HSE gives La2Ir4InGa3 in P-4m2 a C33 of 204.0 GPa, a C44 of 30.47 GPa and a polycrystalline Poisson's ratio ν (Hill average) of 0.377.
HSE gives a (100) thin film of Pd2Au2Bi (thickness t ≈ 14 Å (ordered-cell indices), Ag substitution at the outermost Au sites) a vacuum work function of 4.36 eV.
GGA-PBEsol predicts that NiSb2O6 in P42/mnm has an average volume per atom of 11.2 Å³ per atom.
GGA-PBEsol predicts that α-Mg2C3(001) (thickness t = 5.6 Å) has a surface energy per unit area of 1.12 J/m^2.
r²SCAN predicts that the (100) surface of CdHg2ZnS4 in I-42m (5.7 Å film) has a calculated minimum vertical band gap of 1.555 eV.
rev-vdW-DF2 predicts that a neutral Sr interstitial in BaSr2Hf3O9 in P4/mmm (30-atom cell, from the pure elements) (remark: doubtful: it includes the strain energy of another functional's geometry) has an E_form of 7.08 eV.
HSEsol predicts that VMo4GeSi2(101) in I4/mcm (thickness t = 4.3 Å) has a calculated Eg of 0.00 eV.
r2SCAN+rVV10 gives Ni at the In position in CuAu-ordered CuInS2 in P-4m2 (1-in-8 replacement) (remark: doubtful: the moment doesn't fit the electron count, so bands are partly filled on this k-mesh) a net spin magnetic moment per cell of 2.806 Bohr magnetons and a largest local spin magnetic moment μ_spin of 1.336 Bohr magnetons.
rMS-RPBEl predicts that a neutral Ag interstitial in Au3Ag2 in I4/mmm (simulation box of 25 atoms) has a density of electronic states g(E) within roughly 0.4 eV on either side of the Fermi level of 0.251 states/eV per atom.
GGA-PBEsol gives the (10-10) surface of Fe2Co in P-3m1 (13.7 Å film) a mean nearest-neighbor separation of 2.377 Å, a film thickness t from the outermost nuclear positions of 12.47 Å and a minimum interatomic distance of 2.260 Å.
MS-PBEl predicts that a 2D sheet of ZrReSe4 in C2/m (1-layer slab) has a vacuum work function of 5.27 eV.
GGA-PBEsol gives Ge3SSeTe in Cm a calculated minimum vertical band gap of 0.250 eV.
HSE gives Ru2CoAl3(11-20) in P-3m1 (thickness t = 10.4 Å) (remark: doubtful) a vacuum work function of 4.71 eV.
GGA-PBEsol predicts that a neutral Ni vacancy in Fe3NiSi4 in R3 (simulation box of 32 atoms) has a density of electronic states g(E) within roughly 0.4 eV on either side of the Fermi level of 0.624 states/eV per atom, a spin polarization near EF of -29.05 %, a net spin magnetic moment per cell of 7.557 Bohr magnetons and a largest local spin magnetic moment μ_spin of 1.023 Bohr magnetons.
PET-MAD-S 1.6 (machine-learned potential) predicts that Ba4N4ClF in C2 has a formation energy per atom of -1.59 eV per atom.
r²SCAN gives arsenopyrite-type FeAsSe(010) (thickness t = 5.8 Å) a surface energy per unit area of 1.12 J/m^2.
PBEsol+DMFT gives Ir4CoAl5 in P4/mmm a highest long-lived on-site d-electron moment in the paramagnetic (PM) phase of 0.288 Bohr magnetons and a maximum short-time (τ = 0) d-shell moment of 1.353 Bohr magnetons.
r2SCAN+D3(BJ) predicts that Ag2SnTe3 in Fdd2 has a formation energy per atom of -0.12 eV per atom.
r2SCAN+SOC gives CaTaGe(101) in P4/nmm (thickness t = 14.3 Å) a density of electronic states g(E) within roughly 0.2 eV on either side of the Fermi level of 0.508 states/eV per atom.
LDA predicts that NbNiSn(110) in F-43m (thickness t = 8.4 Å) has a surface energy per unit area of 1.82 J/m^2.
GGA-PBEsol gives Mg2Pb3S3Se2 in R3m a me* of 0.27 m₀.
HSE predicts that EuCdSn in P63mc has a spin polarization near EF of 35.88 % and a largest local spin magnetic moment μ_spin of 6.990 Bohr magnetons.
r2SCAN+SOC gives Mg substituting for Sc (site 2 of 2) in Sc4ZrPd5 in P4/mmm (5% Mg) a density of electronic states g(E) within roughly 0.4 eV on either side of the Fermi level of 0.734 states/eV per atom.
HISS predicts that LaYAuSi3 in Fmmm has a density of electronic states g(E) within roughly 0.4 eV on either side of the Fermi level of 0.258 states/eV per atom.